Simulation summary

[hybrid DFT (HSE06)] MnTlAl2 [I4/mmm] (remark: not the ground state): calculated electronic band gap = 0.00 eV
[DFT (r2SCAN)] Hf3TaC4 [I4/mmm]: ρ_ab (phonon-limited, 300 K) = 15.89 μΩ cm, phonon resistivity ρ_ph parallel to c at T = 300 K = 13.86 μΩ cm, electron-phonon coupling constant λ = 0.404, electron mean free path (EMFP) at 300 K = 10.14 nm
[HISS] RbKCaSnO4 [P2/m], (001) biaxial strain, ε = -1.5%: calculated E_g (direct) = 4.841 eV
[DFT (r2SCAN)] Ba3P2O2Se6 [P-3m1]: calculated electronic band gap = 1.43 eV
[hybrid DFT (HSE06)] TaSi4C3Ge2 [Cm]: E_form = 0.28 eV per atom
[DFT (r2SCAN)] ScPtPd2 [P4/mmm]: E_form = -0.97 eV per atom
[hybrid DFT (HSE06)] Pb4MgS3Se2 [I4mm]: calculated electronic band gap = 1.20 eV
[DFT-PBEsol] CsLiMgS2 [C2/m]: G_VRH = 18.21 GPa, Young's modulus E in the Hill approximation = 45.62 GPa, Voigt-Reuss-Hill Poisson ratio ν_VRH = 0.253, longitudinal acoustic velocity (polycrystalline average) = 4.209 km/s, S-wave velocity of the polycrystalline material = 2.421 km/s
[DFT-PBEsol] KNaLi2Be4Sb3P [Cm]: directionally averaged hole effective mass (harmonic mean) = 0.291 mₑ, G_VRH = 23.25 GPa, Young's modulus E in the Hill approximation = 57.36 GPa, highest Γ-point phonon frequency of the simulation cell = 556.1 cm^-1, Voigt-Reuss-Hill Poisson ratio ν_VRH = 0.234, longitudinal acoustic velocity (polycrystalline average) = 4.274 km/s
[PET-OMat-S (machine-learned potential)] SrMgAuSiGe [C222_1]: average volume per atom = 21.5 Å^3/atom
[DFT (r2SCAN)] TiSiO4 [I41/a]: cell parameter a = 4.560 Å, lattice parameter c = 10.22 Å, ρ_calc = 4.372 g cm⁻³, average nearest-neighbour interatomic distance = 1.706 Å
[DFT-PBEsol] TaTiN [P-3m1]: E_form = -1.21 eV per atom
[DFT-PBEsol] two-layer pseudowollastonite (CaSiO3) [C2/c], +2.4% uniaxial strain along [001] (remark: without LO-TO splitting): ω_max(Γ) = 1132 cm^-1
[PET-OMat-S (machine-learned potential)] HfNiCuIn [F-43m], (001) biaxial strain, ε = -3%: min. optical phonon freq. at Γ (imag. as negative) = 129.3 cm^-1
[hybrid DFT (HSE06)] MgHgZnS3 [Pmm2]: calculated E_g (direct) = 2.118 eV
[HSE06+D3(BJ)] SnPt3S4Se2Te2 [P1]: E_form = -0.47 eV per atom